DFT results

harmonic transition-state theory on optB88-vdW//rev-vdW-DF2 predicts that the reaction Al(N(CH3)2)2* + TaBr5* → Al(N(CH3)2)2Br* + TaBr4* on Al-terminated Al3Ta(110) (remark: the same calculation in rev-vdW-DF2 missed its lab check on barriers; only an estimate, as no saddle converged; further bonds break past the saddle) has a lg(k$_f$/s⁻¹) at 200 °C, site-normalised, unit coverages of 12.2, a lg(k$_f$/s⁻¹) at 300 °C, site-normalised, unit coverages of 12.2, a lg(k$_f$/s⁻¹) at 400 °C, site-normalised, unit coverages of 12.3 and a log10(k$_{rev}$/s⁻¹) at 300 °C, per site at unit coverages of -2.3. r2SCAN predicts that an unsupported (110) film with a thickness of 0.49 nm, made of zirconium nitride (space group Fm-3m) (3 ML, T = 300 K, I ∥ [1-10], atomic-sphere projection) (remark: magnetic here, unlike the bulk, perhaps spuriously) has a fraction of the ballistic conductance carried by layer 1 from the top (Zr/N) of 41.2 % and a fraction of the ballistic conductance carried by layer 2 from the top (Zr/N) of 17.6 %. HSE06 predicts that the point defect Pd$_{\mathrm{Si}}$ in diamond cubic silicon (space group Fd-3m) (charge -1, spin 1/2, about C1 symmetry, nucleus: Si with 4 Si at 2.35 to 2.36 Å, 6.0 Å from the atom with the most spin) (remark: not the lowest state that a search found; the ground state is unsure; the isotropic part lacks core polarization) has a ²⁹Si principal hyperfine coupling constant (smallest in magnitude) of -25.4 MHz, an intermediate-magnitude principal value of the ²⁹Si hyperfine tensor of -26.1 MHz and a largest-magnitude principal value of the ²⁹Si hyperfine tensor of -37.5 MHz. PBEsol on rescaled r²SCAN geometries predicts that an isolated [110] nanowire with a diameter of 1.24 nm, made of tantalum phosphide (space group I4$_1$md) (wire stoichiometry Ta$_{18}$P$_{18}$, 36 atoms in the 1D unit cell, temperature 300 K, axial current flow) (remark: not checked against measurements; partly reconstructed from the ideal cut; the k-mesh may miscount a channel) has a G$_{ball}$ of 4.95 G₀, a specific ballistic conductance G$_b$/A of 0.322 ×10¹⁵ S/m², a ratio of ballistic conductance per cross-sectional area to that of the bulk of 5.94 and an electrical conductivity normalized to the bulk value for the same constant relaxation time of 2.79. harmonic transition-state theory on RPBE//rev-vdW-DF2 predicts that SiI$_4$(ads) → SiI$_3$(ads) + I(ads) on Si-terminated TaSi$_2$(10-12) (remark: the surface itself rearranges; it probably has a faster way to split) has a log10(k$_{rev}$/s⁻¹) at 300 °C, per site at unit coverages of 1.5. ωB97M-V//r²SCAN+rVV10 predicts that dichlorobis(cyclopentadienyl)hafnium adsorbed on a full inhibitor layer of bis(dimethylamino)dimethylsilane (bound by SiMe2(NMe2)2 + H* → SiC4H12N* + C2H7N; 1.7 per nm²) on amorphous HfO$_2$ with 6.7 OH/nm² (in-plane cell area 1.19 nm²) (remark: not checked against measurements; one patch of a glass that a learned potential made) has a molecular adsorption energy (negative if bound) of -0.79 eV. transition-state theory on r²SCAN+rVV10 predicts that the reaction pyrrole → NC4H4* + H* (by N-H scission, opening one of the surface's Si-O bonds) on amorphous SiO$_2$ with 4.1 OH/nm² (1.45 nm² supercell, gas pressure 10 Pa) (remark: this method missed its lab check on sticking probabilities; one patch of a glass that a learned potential made; the adsorbed and transition states count from slightly different forms of the surface; the slab has a lower form; with estimated vibrations) has a log10 of the attempt frequency for reaction from the adsorbed state in s⁻¹ at 250 °C of 11.3 and a log10(k/s⁻¹) from the adsorbed state at 250 °C of -8.4. r²SCAN+rVV10 gives B-doped wurtzite GaN with B on 16.7% of cation sites ((0001) film, 0% biaxial strain, one Ga$_{40}$B$_8$N$_{48}$ SQS) a mean Z* of Ga normal to the c axis of 2.61 e, an average cc component of the Born effective charge tensor of Ga of 2.77 e, a mean Z* of B normal to the c axis of 2.40 e, an average cc component of the Born effective charge tensor of B of 2.42 e, a mean Z* of N normal to the c axis of -2.58 e and an average cc component of the Born effective charge tensor of N of -2.71 e. HSE06 on r²SCAN+rVV10 geometries predicts that the layered hexagonal polymorph of ZnO with its layers kept planar (pinned to the wurtzite polymorph's (0001) surface mesh, biaxial in-plane strain of -3%) (remark: this method missed its lab check) has a theoretical bandgap energy of 2.85 eV. CCSD(T)//ωB97X-D3(BJ) predicts that the reaction CF$_3$CH$_2$I(g) → CF$_3$CH$_2$(g) + I(g) (parent molecule: 1,1,1-trifluoro-2-iodoethane) (remark: not checked against measurements) has a bond dissociation energy at 0 K of 2.29 eV. r2SCAN predicts that the point defect Br$_{\mathrm{i}}$ in HZO (space group Pc) (ordered phase of the alloy, lowest-energy point on the hopping path) (remark: a rival form or path lies close; not checked against measurements) has a P$_{min}$ (q = +1, E$_F$ at VBM), lowest principal value of the elastic dipole tensor P$_{ij}$ (P > 0 for expansion) of 14.5 eV, a P$_2$ (principal elastic dipole components ordered P$_1$ ≤ P$_2$ ≤ P$_3$, positive = expansive), q = +1, E$_F$ = E$_{VBM}$ of 28.9 eV and a P$_1$ in the +1 charge state for E$_F$ = E$_v$ (elastic dipole principal values ordered P$_1$ ≥ P$_2$ ≥ P$_3$, positive for dilatation of the crystal) of 32.0 eV. LAK on r²SCAN geometries predicts that a Zn atom (bonded to 4 O; 2.89 Å from the defect) at interstitial H (charge -1; as a hydroxyl; nearest metals Zn at 2.4 Å, Zn at 2.7 Å, In at 2.7 Å, In at 2.7 Å and In at 2.8 Å) in non-crystalline In–Ga–Zn oxide with [In]:[Ga]:[Zn] = 1:3:6 (remark: such values missed their lab check; a learned potential made the glass; metals trap two of the electrons, and in HSE06 such forms are almost never as stable as charge +1; includes a lasting rearrangement of the glass) has a ⁶⁷Zn C_Q of 34.1 MHz.